Computed values

r2SCAN+rVV10 predicts that ThAsSe (No. 139) has a density ρ of 8.87 g/cm3, an energy relative to the most stable decomposition products of 6 meV/atom, a crystal binding energy relative to isolated atoms of 5.70 eV/atom and a density of states at the Fermi level of 0.28 per eV per atom.